Relaxed structures from a DFT study of interstitial H at the perfect screw dislocation in BN (F-43m)

They can include metastable forms and reference structures, such as a clean host or a free molecule. Learned potentials proposed many of the starting structures, and made any amorphous part.

The defect in the dipole's cell (B288HN288, charge +1), relaxed in r2SCAN:
577
Lattice="13.5706 -12.5353 1.2763 13.1723 12.5353 -1.2763 0 0 10.2107" pbc="T T T"
N 7.884 5.991 -0.602
B 9.375 6.494 -0.476
N 9.375 8.047 -0.452
N 10.877 3.887 -0.353
N 16.782 6.03 -0.358
B 18.262 6.557 -0.435
N 15.314 3.934 -0.274
B 12.35 4.421 -0.31
B 16.78 4.475 -0.33
N 12.344 5.985 -0.334
B 13.817 6.522 -0.31
N 13.811 8.086 -0.284
B 10.853 8.575 -0.338
B 15.282 8.623 -0.278
N 10.847 10.137 -0.251
N 13.873 1.825 -0.155
B 15.323 2.371 -0.192
N 15.264 10.189 -0.199
B 12.308 10.68 -0.17
N 12.476 -0.29 0.031
N 16.87 -0.231 0.026
B 9.506 0.192 0.009
B 25.103 0.231 0.006
B 2.743 0.284 0.023
B 13.913 0.257 -0.016
B 16.922 -1.806 0.195
N 8.153 -0.388 0.244
B 7.049 0.385 0.244
N 2.708 1.851 0.167
N 11.05 -2.401 0.252
B 4.161 2.396 0.251
N 4.161 3.951 0.341
B 19.947 -3.913 0.518
N 19.954 -2.34 0.475
B 8.085 -1.861 0.479
N 7.13 1.862 0.507
B 22.039 2.337 0.455
N 22.014 3.891 0.503
B 5.639 4.472 0.46
B 7.131 6.526 0.608
N 20.508 1.857 0.721
B 6.576 -3.9 0.764
N 6.573 -2.339 0.813
B 21.46 -1.907 0.79
B 8.649 2.328 0.793
N 8.64 3.891 0.765
B 19.005 4.478 0.813
N 10.12 5.97 0.846
N 19.012 6.025 0.793
N 5.087 -4.42 0.863
B 20.385 0.415 0.938
N 17.528 3.954 0.934
B 10.128 4.409 0.866
B 11.6 6.499 0.921
B 16.036 6.547 0.941
N 11.595 8.061 0.949
B 17.521 2.406 1.021
N 13.1 3.907 0.998
B 14.566 4.447 0.992
N 14.562 6.01 0.966
N 16.03 8.109 0.964
B 13.067 8.599 1.004
B 3.552 -1.807 1.083
N 21.537 -0.39 1.097
N 11.66 1.798 1.079
N 16.077 1.854 1.108
B 13.115 2.341 1.079
N 13.052 10.164 1.084
B 14.511 10.706 1.12
N 25.849 -0.287 1.244
B 22.945 0.215 1.247
N 10.291 -0.321 1.342
N 14.673 -0.26 1.301
N 3.497 -0.235 1.253
N 19.093 -0.2 1.303
B 11.716 0.224 1.265
B 0.55 0.257 1.292
B 4.923 0.321 1.333
B 16.109 0.289 1.253
B 14.709 -1.829 1.433
N 11.865 -10.733 1.467
B 13.326 -10.191 1.469
B 13.268 -3.936 1.549
N 13.256 -2.372 1.469
B 10.3 -1.88 1.525
N 4.907 1.877 1.525
N 13.305 -8.627 1.551
B 14.774 -8.089 1.558
N 14.767 -6.526 1.586
B 11.804 -6.033 1.629
B 16.241 -5.992 1.612
N 11.799 -4.475 1.603
N 16.236 -4.426 1.59
B 17.71 -3.901 1.633
N 17.698 -2.324 1.554
B 19.162 -1.805 1.59
N 22.809 1.777 1.581
B 10.333 -8.12 1.681
N 10.323 -6.564 1.704
N 8.838 -2.422 1.7
B 6.367 2.407 1.709
N 19.213 -6.511 1.76
B 8.831 -3.952 1.771
N 6.388 3.943 1.784
B 7.33 -6 1.946
N 20.703 -4.451 1.879
B 21.258 4.437 1.869
N 7.331 -4.447 1.954
N 19.761 3.935 2.037
B 7.885 4.434 1.955
N 7.884 5.991 1.952
B 22.202 -3.968 2.061
N 22.207 -2.43 2.134
B 19.723 2.408 2.124
B 9.375 6.494 2.078
B 18.262 6.555 2.117
N 9.374 8.047 2.103
B 4.336 -3.897 2.199
B 5.788 -1.796 2.248
H 21.431 -0.391 2.198
N 9.427 1.777 2.228
N 10.877 3.887 2.2
B 12.35 4.421 2.243
B 16.78 4.474 2.223
N 12.344 5.985 2.219
N 16.782 6.029 2.194
B 13.817 6.522 2.243
B 10.853 8.575 2.216
N 4.317 -2.328 2.28
B 23.68 -1.886 2.305
N 18.277 1.879 2.301
B 10.894 2.315 2.28
N 15.314 3.933 2.278
N 13.811 8.086 2.269
B 15.282 8.623 2.274
N 10.846 10.137 2.302
N 13.873 1.825 2.397
B 15.323 2.371 2.361
N 15.263 10.189 2.354
B 12.306 10.68 2.384
N 1.3 -0.261 2.529
N 23.67 -0.315 2.484
N 5.697 -0.208 2.533
B 13.914 0.256 2.536
B 18.291 0.334 2.497
N 12.476 -0.29 2.583
N 16.876 -0.232 2.578
B 9.506 0.192 2.562
B 25.103 0.229 2.564
B 2.743 0.284 2.576
N 14.076 -10.71 2.706
B 15.532 -10.167 2.742
B 12.503 -1.857 2.722
N 2.708 1.851 2.72
B 11.109 -10.21 2.817
N 15.519 -8.604 2.825
N 14.016 -4.45 2.837
B 15.484 -3.913 2.832
N 11.05 -2.401 2.804
N 15.469 -2.345 2.753
B 16.925 -1.807 2.75
N 8.153 -0.388 2.796
B 7.049 0.385 2.797
B 4.16 2.396 2.804
N 11.081 -8.647 2.9
B 12.558 -8.111 2.859
B 16.987 -8.067 2.881
N 12.548 -6.55 2.885
N 16.985 -6.507 2.911
B 14.022 -6.013 2.862
B 11.053 -3.957 2.89
N 4.161 3.951 2.894
B 9.576 -6.035 3.026
B 18.464 -5.986 2.988
N 9.576 -4.488 3.004
N 18.461 -4.422 2.97
N 19.948 -2.344 3.032
B 8.085 -1.861 3.031
B 22.025 2.335 3.03
B 5.639 4.472 3.013
B 19.946 -3.915 3.073
N 7.13 1.862 3.06
N 22.012 3.888 3.057
N 8.084 -6.546 3.152
B 7.131 6.527 3.161
B 6.576 -3.901 3.316
N 20.503 1.849 3.311
B 8.649 2.328 3.346
N 8.64 3.892 3.318
N 19.012 6.024 3.343
N 5.087 -4.421 3.415
N 6.573 -2.339 3.365
B 21.458 -1.909 3.382
B 10.128 4.409 3.419
B 19.004 4.477 3.368
N 10.12 5.971 3.4
N 17.528 3.953 3.486
B 14.566 4.447 3.545
N 14.562 6.01 3.518
B 11.599 6.5 3.474
B 16.036 6.547 3.493
N 11.595 8.062 3.503
N 16.03 8.109 3.517
B 3.551 -1.807 3.635
N 21.519 -0.396 3.564
B 20.395 0.399 3.647
N 11.66 1.798 3.632
B 13.115 2.34 3.631
B 17.52 2.403 3.579
N 13.099 3.907 3.551
B 13.066 8.599 3.557
N 13.051 10.164 3.637
N 16.076 1.853 3.66
B 14.509 10.706 3.673
N 25.847 -0.288 3.799
N 3.497 -0.235 3.806
B 11.716 0.224 3.818
B 22.897 0.203 3.825
B 0.548 0.257 3.846
B 16.108 0.287 3.806
N 10.291 -0.321 3.894
N 14.672 -0.261 3.852
N 19.068 -0.207 3.873
B 4.923 0.321 3.885
N 11.864 -10.735 4.021
B 13.325 -10.192 4.023
N 13.255 -2.373 4.022
B 14.708 -1.83 3.985
N 13.304 -8.628 4.104
B 14.774 -8.089 4.111
N 14.767 -6.527 4.139
N 16.234 -4.427 4.143
B 13.268 -3.937 4.101
N 17.691 -2.327 4.107
B 10.299 -1.881 4.077
N 22.801 1.774 4.144
N 4.907 1.877 4.078
B 10.332 -8.122 4.235
B 11.803 -6.034 4.182
B 16.24 -5.992 4.165
N 11.799 -4.476 4.155
B 17.707 -3.901 4.186
B 19.156 -1.806 4.152
N 10.322 -6.566 4.256
N 19.213 -6.511 4.313
B 8.83 -3.953 4.323
N 8.838 -2.422 4.252
B 6.367 2.407 4.262
N 6.388 3.943 4.337
N 20.702 -4.449 4.432
B 21.255 4.441 4.425
B 7.33 -6.001 4.498
N 7.331 -4.448 4.506
B 7.885 4.435 4.507
N 7.884 5.992 4.504
B 22.2 -3.963 4.616
N 19.757 3.944 4.593
B 9.374 6.497 4.631
N 22.204 -2.423 4.688
B 19.722 2.419 4.682
N 16.782 6.03 4.746
B 18.262 6.556 4.67
N 9.373 8.051 4.655
B 4.336 -3.897 4.751
N 4.317 -2.328 4.832
B 5.788 -1.796 4.801
N 9.427 1.777 4.78
B 10.894 2.315 4.833
N 10.877 3.887 4.753
N 15.314 3.933 4.831
B 12.35 4.421 4.795
B 16.78 4.474 4.776
N 12.344 5.986 4.771
B 13.817 6.522 4.795
N 13.811 8.086 4.821
B 10.851 8.578 4.769
B 15.282 8.623 4.827
B 23.673 -1.881 4.86
N 13.872 1.825 4.949
N 18.271 1.881 4.857
B 15.322 2.37 4.914
N 10.843 10.138 4.855
N 15.263 10.189 4.906
B 12.303 10.68 4.937
N 23.658 -0.318 5.039
N 1.298 -0.261 5.082
N 12.475 -0.29 5.136
N 5.697 -0.208 5.086
N 16.863 -0.233 5.131
B 9.506 0.192 5.114
B 25.092 0.228 5.117
B 2.742 0.284 5.129
B 13.912 0.256 5.088
B 18.277 0.327 5.061
N 14.075 -10.71 5.259
B 15.531 -10.168 5.295
N 15.464 -2.347 5.306
B 12.502 -1.857 5.274
B 16.918 -1.808 5.302
N 8.153 -0.388 5.349
B 7.049 0.385 5.349
N 2.708 1.851 5.273
B 11.102 -10.214 5.372
N 15.518 -8.604 5.378
B 12.556 -8.113 5.412
B 16.987 -8.067 5.434
N 12.547 -6.551 5.437
B 14.021 -6.014 5.414
N 14.014 -4.451 5.39
B 11.053 -3.957 5.442
B 15.482 -3.914 5.385
N 11.049 -2.402 5.356
B 4.16 2.396 5.357
N 4.161 3.952 5.446
N 11.078 -8.649 5.453
N 16.985 -6.507 5.464
B 18.464 -5.985 5.541
N 18.46 -4.421 5.522
B 9.576 -6.035 5.579
N 9.576 -4.488 5.557
B 19.945 -3.907 5.624
N 19.941 -2.337 5.577
B 8.085 -1.861 5.584
N 7.13 1.862 5.613
B 22.017 2.34 5.588
N 22.011 3.893 5.611
B 5.639 4.473 5.565
N 8.083 -6.544 5.704
B 7.131 6.53 5.713
B 6.576 -3.901 5.868
N 6.573 -2.339 5.917
B 21.449 -1.862 5.912
N 20.495 1.868 5.87
B 8.649 2.328 5.899
N 8.64 3.892 5.87
B 19.003 4.482 5.921
N 19.011 6.028 5.897
N 5.087 -4.421 5.967
N 17.526 3.956 6.039
B 10.128 4.409 5.971
N 10.12 5.972 5.951
B 11.6 6.5 6.027
B 16.036 6.547 6.046
N 21.514 -0.38 6.134
B 20.407 0.394 6.144
B 17.518 2.405 6.13
N 13.099 3.907 6.103
B 14.566 4.447 6.097
N 14.562 6.01 6.071
N 11.595 8.063 6.055
N 16.03 8.109 6.069
B 13.066 8.599 6.109
B 3.551 -1.807 6.188
N 11.659 1.798 6.184
N 16.073 1.854 6.213
B 13.115 2.34 6.184
N 13.051 10.164 6.189
B 14.51 10.706 6.225
N 10.291 -0.321 6.447
N 14.668 -0.261 6.406
N 25.842 -0.288 6.352
N 3.497 -0.235 6.358
N 19.061 -0.202 6.407
B 11.716 0.224 6.37
B 22.875 0.202 6.372
B 0.546 0.257 6.398
B 4.923 0.321 6.438
B 16.102 0.287 6.358
B 14.706 -1.83 6.538
N 11.86 -10.736 6.575
B 13.322 -10.193 6.576
N 13.253 -2.373 6.575
B 10.299 -1.88 6.63
N 4.907 1.877 6.631
N 13.303 -8.629 6.657
B 14.773 -8.09 6.664
N 14.766 -6.527 6.692
B 11.803 -6.033 6.735
B 16.239 -5.992 6.717
N 11.798 -4.476 6.708
N 16.233 -4.427 6.695
B 13.267 -3.937 6.654
B 17.707 -3.9 6.738
N 17.688 -2.326 6.659
B 19.15 -1.795 6.69
N 22.796 1.781 6.7
B 10.33 -8.121 6.788
N 10.322 -6.565 6.809
N 8.838 -2.422 6.805
B 6.367 2.407 6.814
N 19.213 -6.509 6.865
B 8.831 -3.952 6.876
N 6.389 3.944 6.889
N 20.701 -4.444 6.983
B 21.254 4.445 6.977
B 7.329 -5.999 7.051
N 7.331 -4.447 7.059
N 19.756 3.95 7.146
B 7.885 4.435 7.059
N 7.884 5.993 7.056
B 22.197 -3.953 7.166
N 22.202 -2.411 7.24
B 19.727 2.42 7.219
B 9.375 6.497 7.182
B 18.262 6.558 7.223
N 9.374 8.051 7.206
B 4.336 -3.896 7.304
N 9.427 1.777 7.333
N 10.877 3.887 7.305
B 12.35 4.421 7.348
B 16.779 4.476 7.328
N 12.344 5.986 7.324
N 16.781 6.031 7.299
B 13.817 6.522 7.348
B 10.852 8.578 7.32
N 4.317 -2.327 7.385
B 23.667 -1.877 7.412
B 5.788 -1.796 7.353
N 18.27 1.884 7.406
B 10.894 2.315 7.385
N 15.313 3.934 7.384
N 13.811 8.086 7.374
B 15.282 8.623 7.379
N 10.845 10.14 7.408
N 13.871 1.825 7.502
B 15.321 2.371 7.466
N 15.263 10.189 7.458
B 12.305 10.68 7.488
N 1.298 -0.261 7.634
N 23.65 -0.314 7.596
N 5.697 -0.208 7.638
B 13.911 0.256 7.641
B 18.279 0.331 7.597
N 12.475 -0.29 7.689
N 16.863 -0.232 7.681
B 9.506 0.192 7.667
B 25.088 0.23 7.668
B 2.742 0.284 7.681
N 14.074 -10.711 7.811
B 15.531 -10.168 7.848
B 12.502 -1.857 7.827
N 2.708 1.851 7.825
B 11.098 -10.213 7.925
N 15.518 -8.604 7.93
N 14.015 -4.451 7.942
B 15.482 -3.914 7.937
N 11.049 -2.401 7.909
N 15.464 -2.346 7.859
B 16.917 -1.806 7.852
N 8.153 -0.388 7.902
B 7.049 0.385 7.902
B 4.16 2.396 7.909
N 11.078 -8.648 8.006
B 12.556 -8.112 7.965
B 16.987 -8.067 7.986
N 12.547 -6.551 7.99
N 16.985 -6.507 8.016
B 14.021 -6.014 7.967
B 11.053 -3.956 7.995
N 4.161 3.952 7.999
B 9.576 -6.033 8.132
B 18.464 -5.984 8.093
N 9.577 -4.487 8.109
N 18.461 -4.42 8.074
N 19.944 -2.334 8.129
B 8.085 -1.861 8.137
B 22.022 2.34 8.13
B 5.639 4.472 8.117
B 19.945 -3.905 8.175
N 7.13 1.862 8.165
N 22.012 3.896 8.163
N 8.083 -6.541 8.258
B 7.131 6.528 8.265
B 6.576 -3.9 8.421
N 20.497 1.871 8.412
N 8.64 3.892 8.423
N 19.011 6.029 8.45
N 5.087 -4.42 8.52
N 6.573 -2.338 8.47
B 21.447 -1.862 8.465
B 8.649 2.328 8.451
B 10.128 4.409 8.524
B 19.003 4.485 8.47
N 10.12 5.971 8.504
N 17.526 3.957 8.591
N 14.562 6.01 8.623
B 11.6 6.5 8.579
B 16.036 6.547 8.599
N 11.595 8.062 8.607
N 16.03 8.109 8.622
B 3.552 -1.807 8.74
N 21.512 -0.377 8.739
B 20.406 0.402 8.684
N 11.66 1.798 8.737
B 13.115 2.341 8.737
B 17.519 2.407 8.677
N 13.099 3.907 8.656
B 14.566 4.448 8.65
B 13.067 8.599 8.661
N 13.052 10.164 8.742
N 16.074 1.855 8.765
B 14.511 10.706 8.778
N 25.845 -0.287 8.902
N 3.497 -0.235 8.91
B 11.716 0.224 8.923
B 22.881 0.205 8.926
B 0.548 0.257 8.949
B 16.103 0.289 8.908
N 10.291 -0.321 9
N 14.67 -0.26 8.959
N 19.059 -0.2 8.95
B 4.923 0.321 8.99
N 11.86 -10.735 9.127
B 13.323 -10.193 9.128
N 13.255 -2.373 9.128
B 14.707 -1.829 9.091
N 13.303 -8.628 9.209
B 14.773 -8.089 9.216
N 14.767 -6.526 9.244
N 16.234 -4.427 9.248
B 13.268 -3.936 9.207
N 17.69 -2.325 9.211
B 10.3 -1.88 9.183
B 19.147 -1.793 9.234
N 22.8 1.784 9.25
N 4.907 1.877 9.183
B 10.331 -8.119 9.339
B 11.803 -6.033 9.287
B 16.24 -5.992 9.27
N 11.799 -4.475 9.261
B 17.708 -3.9 9.29
N 10.322 -6.563 9.362
N 19.213 -6.51 9.418
B 8.831 -3.951 9.429
N 8.839 -2.421 9.358
B 6.367 2.407 9.367
N 6.389 3.943 9.442
N 20.703 -4.447 9.535
B 21.257 4.444 9.527
B 7.33 -5.998 9.604
N 7.331 -4.446 9.612
B 7.885 4.434 9.612
B 22.201 -3.962 9.716
N 19.756 3.951 9.695
N 22.21 -2.421 9.79
B 19.727 2.429 9.754
B 4.336 -3.896 9.857
N 4.317 -2.327 9.938
B 5.788 -1.796 9.906
N 9.427 1.777 9.886
B 10.894 2.315 9.938
B 23.677 -1.882 9.963
N 18.273 1.886 9.955
N 23.664 -0.31 10.145
B 18.275 0.34 10.133
N 1.299 -0.261 10.186
N 5.697 -0.208 10.191
N 14.075 -10.71 10.363
B 15.532 -10.167 10.4
N 15.468 -2.345 10.412
B 12.503 -1.856 10.38
B 11.103 -10.211 10.475
N 15.518 -8.604 10.483
B 12.557 -8.111 10.517
B 16.987 -8.067 10.539
N 12.548 -6.55 10.543
B 14.022 -6.013 10.52
N 14.016 -4.45 10.495
B 11.054 -3.956 10.548
B 15.484 -3.913 10.49
N 11.08 -8.646 10.558
N 16.986 -6.507 10.569
B 18.465 -5.985 10.646
N 18.463 -4.42 10.627
B 9.577 -6.033 10.684
N 9.577 -4.486 10.662
N 8.084 -6.542 10.81
